NiRh3 (1 1 0) surface (space group Pmmm), 4.3 Å thick film by HSE06 (remark: doubtful: it includes the strain energy of another functional's geometry) → surface energy per unit area 1.38 J/m2
Sc2TiZnN (space group P2/m), Al substituting for Zn, 1 in 6 by MACE-MPA-0 (machine-learned potential) → substitution energy E_sub -0.65 eV
CaSb (space group P63/mmc) by LDA → E_form -0.98 eV per atom
AcLi2RbSb2 (space group C2/m) by HSE06 → volume per atom 32.0 Å³/atom
Sn3ZrSSe7 (space group P1), S_Se (q = 0) (site 1 of 7), 24-atom supercell, referenced to the pure elements by HSE06+D3(BJ) (remark: doubtful: it includes the strain energy of another functional's geometry) → formation energy -0.36 eV
AuRh2Y4, (10-11) film, film thickness ~12 Å, plane indexed on the ordered lattice by HSE06 → calculated VBM–CBM gap 0.00 eV
GaAgSc (space group P-6m2), Pd_Ag, doped with 8.33% palladium by HSE12s → electronic density of states near the Fermi level (within about 0.4 eV) 0.443 states/eV per atom
double perovskite NbAlSr2O6, Sn_Nb, 1 out of 4 by PBEsol (remark: doubtful) → net spin magnetic moment per cell 0.290 μB, largest local spin magnetic moment μ_spin 0.025 μB